At the r2SCAN level, a chemically disordered alloy of MnPd0.25Ni0.75 in P4/mmm shows an average volume per atom of 13 Å³ per atom. At the r²SCAN+U level, monoclinic K2Fe(SO4)2·6H2O(010) in P21/c (terminated by O over H) shows a specific surface energy of 0.3 J/m^2.